Calculated properties

When trigonal N1 Ta2 (P-3m1) is calculated with PET-MAD-S 1.6 (machine-learned potential), the volume is 13 Å³ per atom.
We ran PET-OMat-S (machine-learned potential) on trigonal Hf1 N3 Ti2 (P-3m1) ([0001] axis strained uniaxially by -0.5%) and found that its volume is 10 Å³ per atom.
When wurtzite SiGe (P6_3mc) (at 2 gigapascals) is calculated with GGA-PBEsol, the volume is 21 Å³ per atom.
We ran DFT-LDA on 1T-CrSe2 ((0001) plane strained biaxially by +0.75%) and found that its volume is 19 Å³ per atom.